DFT results

Cs₂IBr (space group Pmma) (2 + 2 superlattice) was studied in DFT-PBEsol, where its density equals 4.642 g/cm³, its mean distance to the nearest neighbour equals 3.707 Å, its lattice constant a equals 6.247 Å, its lattice constant b equals 4.388 Å, its lattice constant c equals 12.34 Å and its mean distance from I to its 8 nearest neighbours equals 3.854 Å. HfScN2 (space group P4/mmm) (1 + 1 superlattice) was studied in DFT-PBE, where its density equals 9.034 g/cm³, its mean distance to the nearest neighbour equals 2.259 Å, its lattice constant a equals 3.199 Å, its lattice constant c equals 4.517 Å, its mean distance from Hf to its 6 nearest neighbours equals 2.261 Å and its mean distance from Sc to its 6 nearest neighbours equals 2.261 Å. CdSnNP (space group P3m1) was studied in DFT-PBEsol, where its density equals 5.776 g/cm³, its mean distance to the nearest neighbour equals 2.302 Å, its lattice constant a equals 3.742 Å, its lattice constant c equals 6.546 Å and its mean distance from Cd to its nearest neighbour equals 2.255 Å. TiSnO4 (space group Cmmm) (3 + 3 superlattice) was studied in DFT-PBEsol, where its density equals 5.651 g/cm³, its mean distance to the nearest neighbour equals 1.975 Å, its lattice constant a equals 6.614 Å, its lattice constant b equals 6.620 Å, its lattice constant c equals 9.285 Å and its mean distance from Ti to its 6 nearest neighbours equals 1.969 Å. zinc-blende SiGe (1 + 1 superlattice) was studied in DFT-r2SCAN, where its density equals 3.927 g/cm³, its mean distance to the nearest neighbour equals 2.400 Å, its lattice constant a equals 5.543 Å, its mean distance from Ge to its 4 nearest neighbours equals 2.400 Å and its mean distance from Si to its 4 nearest neighbours equals 2.400 Å. Al₄Ni₃CoSi₄ (space group P2₁/m) (4 + 4 superlattice) was studied in DFT (LDA), where its density equals 4.677 g/cm³, its mean distance to the nearest neighbour equals 2.309 Å, its lattice constant a equals 6.652 Å, its lattice constant b equals 3.838 Å, its lattice constant c equals 12.85 Å and its β of the conventional cell equals 99.77 °. Within DFT-PBEsol, In6As4SbP (space group P3m1) (1 + 1 superlattice) is found to have a density of 5.486 g/cm³, a mean distance to the nearest neighbour of 2.629 Å, a lattice constant a of 4.331 Å, a lattice constant c of 21.27 Å, a mean distance from Sb to its 4 nearest neighbours of 2.763 Å and a mean distance from P to its 4 nearest neighbours of 2.598 Å. Within DFT-PBE, Hf3Ta3Ti2 (space group Pmma) (2 + 2 superlattice) is found to have a density of 12.51 g/cm³, a mean distance to the nearest neighbour of 2.832 Å, a lattice constant a of 3.356 Å, a lattice constant b of 9.598 Å, a lattice constant c of 9.675 Å and a mean distance from Ta to its 8 nearest neighbours of 2.890 Å.